CaP3 (space group P-1) by r2SCAN meta-GGA -> net magnetic moment 0.00 μB per atom
PbSn(BO3)2 (space group P-31c, no. 163) by r2SCAN meta-GGA -> net magnetic moment 0.00 μB per atom
TaRuB (space group Pmma, no. 51) by DFT (PBE) -> net magnetic moment 0.00 μB per atom
Mg2MoN3 (space group Cmcm, no. 63) by r2SCAN meta-GGA -> net magnetic moment 0.00 μB per atom